Computed values

crystal	space group	case	functional	remark	net spin within the atom's Voronoi cell [electrons]
monoclinic HfO₂	P2₁/c	S_O–Sn_Hf pair, charge +1, spin 1/2, on the O site with 3 Hf at a mean 2.08 Å, about C1 symmetry, nucleus: Hf with 6 O at 2.06 to 2.18 Å and 1 S at 2.48 Å, 2.48 Å from the atom with the most spin	r2SCAN on HSE06 geometries	this charge is never the stable one	-0.003